DFT results

According to DFT (PBEsol), WCo5PtAl (space group Amm2) has a ρ_calc of 12.41 g/cm3, a ⟨dNN⟩ of 2.490 Å, a lattice constant a of 4.055 Å, a b of 5.261 Å, a c-axis length of 8.792 Å and an average distance from the W site to its 12 nearest neighbors of 2.557 Å.